According to LDA on r²SCAN+rVV10 geometries, a slab model of the orthorhombic Pca21 ZrO2 (011) surface (free-standing, 6 cation layers) (P ∥ c, 1×2 cell, 1 O²⁻ moved (P− face → P+ face) per 76 Å²) (remark: not checked against measurements; the bare film is only metastable) has a surface charge-pair formation energy E_f with respect to the clean film (per pair, negative when favoured) of -2.250 eV. At the r²SCAN-D4//ωB97X-D3(BJ) level, the gas-phase dissociation Zr(GeH3)(NMe2)3 → Zr(NMe2)3 + GeH3 (remark: not checked against measurements) shows an energy required to break the bond at T = 0 K of 2.79 eV. At the r²SCAN+rVV10//rev-vdW-DF2 level, CHCHCCHCHC(ads) → CHCHCCH(ads) + CHC(ads) on Rh(100) (remark: the same calculation in rev-vdW-DF2 missed its lab check) shows a reaction barrier measured from the adsorbed reactant of 1.00 eV. According to LAK on r²SCAN geometries, an In atom (bonded to 6 O at 2.10 to 2.24 Å) in In2O3 (amorphous) (no defects, quench #7) (remark: such values missed their lab check, which had only other elements; a learned potential made the glass) has a quadrupole coupling constant C_Q of ¹¹⁵In of -132 MHz. At the HSE06 on r²SCAN geometries level, an O atom (bonded to 1 In and 2 Ga; to 2 In and 2 Ga without the defect; 2.59 Å from the defect) at interstitial H (charge -1; as a hydroxyl; nearest metals Ga at 2.3 Å, Ga at 2.5 Å, In at 2.6 Å, In at 3.1 Å and In at 3.2 Å) in amorphous phase of In-Ga-Zn-O with 3:2:1 cation stoichiometry (remark: such values missed their lab check; a learned potential made the glass; metals trap two of the electrons, and in HSE06 such forms are almost never as stable as charge +1; includes a lasting rearrangement of the glass) shows a C_Q(¹⁷O) of 5.68 MHz. According to r²SCAN+rVV10, Cl2/hydroxylated β-Ga2O3(010) with terminal and bridging OH coverages of 5.8 and 5.8 nm⁻² respectively (molecular adsorption, coverage 0.73 nm⁻²) has a net atoms-in-molecules (Bader) charge on the adsorbate of -0.24 e and a VL shift upon adsorption of 0.32 eV. At the r²SCAN on HSE06 geometries level, the F-Ca pair (FO–CaAl) in α-Al2O3 (No. 167) (charge +2, spin 1, about C1 symmetry, nucleus: Al with 6 O at 1.80 to 2.15 Å, 2.15 Å from the atom with the most spin) (remark: the isotropic part lacks core polarization) shows a ²⁷Al isotropic hyperfine coupling constant of -9.36 MHz and a ²⁷Al dipolar hyperfine coupling b (A∥ = a_iso + 2b) of 0.17 MHz. According to HSE06 on r²SCAN geometries, an In atom (bonded to 5 O; to 6 O without the defect; 2.58 Å from the defect) at an O vacancy holding one H (charge +1; as H on metal; the missing O was bonded to 2 In and 1 Ga; nearest metals Ga at 1.9 Å, In at 2.3 Å, In at 2.6 Å, In at 3.2 Å and In at 3.4 Å) in a-InGaO (In:Ga = 2:1) (remark: such values missed their lab check, which had only other elements; a learned potential made the glass; the sign means little, as η is near 1) has a quadrupole coupling constant C_Q of ¹¹⁵In of 207 MHz. At the r²SCAN ΔSCF level, Mg on C's site next to Mg on C's site in C (Fd-3m) (charge -2, atom: Mg with 9 C at 1.82 to 2.11 Å and 1 Mg at 2.12 Å, part of the defect) (remark: such values missed their lab check, which had only other elements; one k-point can split like atoms by about 0.3 eV; the frozen core may make Mg's shifts 10 to 20% too large) shows a Mg 2p core-level binding energy shift relative to substitutional Mg on the C site in charge state -2 of 2.79 eV, a Mg 2p initial-state CLS vs. Mg_C (q = -2) of 2.71 eV and a final-state screening term in ΔEB(Mg 2p) relative to Mg_C(q = -2) of 0.08 eV. At the DFT (r2SCAN) level, an O atom (bonded to 2 In and 2 Zn; 3.56 Å from the defect) at interstitial H (charge -1; as a hydroxyl; nearest metals In at 2.3 Å, In at 2.5 Å, Zn at 2.5 Å, Zn at 2.6 Å and Zn at 2.7 Å) in amorphous phase of In-Ga-Zn-O with 2:1:3 cation stoichiometry (remark: not checked against measurements; a learned potential made the glass; metals trap two of the electrons, and in HSE06 such forms are almost never as stable as charge +1; without the cell's charged background, about 0.2 eV higher per unit of positive charge; with the core hole its sign may differ) shows an initial-state ΔBE(O 1s) vs. the O mean in the defect-free film of 0.28 eV and a defect-induced initial-state shift in the O 1s binding energy of the same atom of 0.01 eV. At the r²SCAN+rVV10 level, a short-circuited LaNiO3/KNbO3/LaNiO3 (001) capacitor with a tetragonal P4mm film and LaO-terminated electrodes (17 cation planes thick, ending in NbO2, cubic perovskite LaNiO3 strained to fit the film, started as one domain, polarity named as it started, planes counted from the interface that the polarization points away from) (remark: not checked against measurements; the film split into two opposed domains, so its polarization and field are only means) shows a layer-resolved out-of-plane cation–anion polar shift (cation layer 7) of 0.11 angstrom, a layer-resolved out-of-plane cation–anion polar shift (cation layer 8) of 0.06 angstrom, a layer-resolved out-of-plane cation–anion polar shift (cation layer 9) of 0.08 angstrom, a layer-resolved out-of-plane cation–anion polar shift (cation layer 10) of 0.04 angstrom, a layer-resolved out-of-plane cation–anion polar shift (cation layer 11) of 0.02 angstrom and a layer-resolved out-of-plane cation–anion polar shift (cation layer 12) of 0.00 angstrom. At the PBE0-D3(BJ)//ωB97X-D3(BJ) level, the gas-phase ligand-exchange reaction ZnH(C2H5) + SiH4 → ZnH2 + SiH3CH2CH3 (remark: not checked against measurements) shows an enthalpy of reaction at 298 K of -21.5 kJ/mol. At the DD-r²SCAN level, Sc on Si's site next to a vacancy of C in 4H-SiC (P63mc) (on the hexagonal site of C and the quasi-cubic site of Si, net spin 1 μB at charge 0 and 0 μB at charge -1) (remark: the spin is unsure; a lower electronic state was found; such values missed their lab check) shows an Eem^vert (e⁻ capture, initial q = 0) of 0.85 eV, a vertical absorption energy for exciting an electron from the defect at charge -1 to the conduction band of 1.71 eV, a vertical PL energy, valence band hole captured by the defect at q = -1 of 1.79 eV and a Franck-Condon photoionization energy for hole release from charge 0 of 2.66 eV. According to rev-vdW-DF2, solid Pt(C9H12F6NO2)2 (C9H12F6NO2 has SMILES COCCN=C(C)CC([O-])(C(F)(F)F)C(F)(F)F) (1-formula-unit primitive cell of a hypothetical P-1 molecular crystal, packed as in the analogous Pd compound) has a mean Pt-O bond length of 2.035 angstrom, a mean Pt-N bond length of 2.027 angstrom, a min. intermol. F-H dist. of 2.43 angstrom, a shortest intermolecular hydrogen–hydrogen contact distance of 2.27 angstrom, a shortest intermolecular carbon–carbon contact distance of 3.41 angstrom and a min. intermol. Pt-C dist. of 4.04 angstrom. At the RPBE on rescaled rev-vdW-DF2 geometries level, interstitial F in the subsurface of Ni/Si-terminated NiSi(010) (with b < a < c, 10.4 F/nm² adsorbed layer (6 per cell), its most weakly bound atom at the lowest-energy site 2.15–4.3 Å deep, the rest of the layer staying on the surface) (remark: the same calculation in rev-vdW-DF2 missed its lab check on pure metals; a whole plane shifted sideways, so it may depend on the slab's size; metastable, as a structure with a displaced host atom lies lower; reference state: metastable, as a structure with a displaced host atom lies lower) shows an energy referenced to fluorine adsorbed on the surface of 3.68 eV. According to RPBE//rev-vdW-DF2, the reaction SiCl2N(CH3)2* → N(CH3)2* + SiCl2* on Si/Ti-terminated Ti5Si3(0001) (remark: the program warned about an electronic state) has a reaction barrier measured from the adsorbed reactant of 1.33 eV. According to r²SCAN+rVV10//rev-vdW-DF2, Ru(dmbd)(CO)3 adsorbed on Ru(10-15) precovered with 5.9 CO per nm² (1.69 nm² cell, dmbd: 2,3-dimethylbutadiene) (remark: the same calculation in rev-vdW-DF2 missed its lab check on clean surfaces; it may split as it lands) has a ΔΔE_ads vs. clean surface (positive = weaker binding) of 0.40 eV. At the DD-PBE0 on HSE06 geometries level, the Li-Li pair (LiMg–LiMg) in MgO (charge -1, spin 1/2, about C2v symmetry, nucleus: Mg with 6 O at 2.07 to 2.13 Å, 2.13 Å from the atom with the most spin, mean of 2 alike) (remark: HSE06, which gave the structure, may spread the hole too far) shows a ²⁵Mg NQCC of 3.82 MHz and a Voronoi atomic spin population ρ of -0.005 electrons. According to r²SCAN+rVV10, ZrCl4 adsorbed on F-terminated Si(111), with one F on each top Si atom (molecular adsorption, coverage 0.87 nm⁻²) (remark: an idealized termination; at best metastable, as a reacted form is lower in r2SCAN+rVV10) has a net atoms-in-molecules (Bader) charge on the adsorbate of 0.05 e and a VL shift upon adsorption of 0.20 eV. According to ωB97X-D3(BJ), the gas-phase reaction InF2I + HI → InFI2 + HF has a r_In–I (new bond in product 1) of 2.58 angstrom, a Mayer's bond order for the new indium-iodine bond in the first-listed product of 1.13, a q_Hirshfeld(In) in product 1 of 0.58 e, a length of the newly formed H–F bond in the second product of 0.93 angstrom and a Mayer bond order of the new H-F bond in the second product of 0.97. According to RPBE//r²SCAN+rVV10, the removal of one surface atom as NH3(g) on rearranged form of amorphous Si3N4 with F and NH, after adsorbing 5.2 HF per nm² (1.16 nm² cell) (remark: not checked against measurements; a rebuilt layer, which a real surface needn't reach; an upper bound; one patch of a glass that a learned potential made) has a minimum removal energy over the sites sampled, any ligands coming from the surface of 0.46 eV. According to optB88-vdW on rev-vdW-DF2 geometries, an ordered monolayer of the phosphonic acid C12H27O3P (R-PO(OH)2 → RPO3H* + ½ H2, R = dodecyl) on bare Re(0001) (5.08 molecules per nm², 1 per cell) (remark: not checked against measurements) has a reaction energy per molecule relative to the uncoated surface and gas-phase molecules (negative = favorable) of -3.68 eV. According to RPBE//r²SCAN+rVV10, the reaction Mg* + F* + iPrOH(g) → Mg(OiPr)* + HF(g) at a top Mg atom (originally bonded to 5 F) on MgF2(110) (1.58 nm² cell) (remark: not checked against measurements) has a reaction energy of the ligand's uptake of 1.13 eV. At the LAK on r²SCAN geometries level, an O atom (bonded to 3 In; 3.52 Å from the defect) at an O vacancy (charge 0; the missing O was bonded to 2 In and 1 Ga; nearest metals In at 1.5 Å, In at 2.0 Å, Ga at 2.1 Å, Ga at 3.2 Å and Zn at 3.4 Å) in amorphous phase of In-Ga-Zn-O with 2:1:2 cation stoichiometry (remark: such values missed their lab check; a learned potential made the glass) shows a C_Q(¹⁷O) of 3.95 MHz.